DFT results

tetragonal CrCuAl2 (space group P4/mmm, No. 123), V_Cr^×, 32 atoms per supercell by r2SCAN+rVV10 → electronic density of states near the Fermi level (within about 0.4 eV) 0.408 states/eV per atom, degree of spin polarisation around EF 5.62 %, net spin magnetization integrated over the cell 16.22 Bohr magnetons, maximum atom-resolved spin moment 2.929 Bohr magnetons
SrSeO4 (space group I41/a), (001) surface, 6.1 Å film by DFT (PBEsol) → surface energy per unit area 0.40 J m⁻²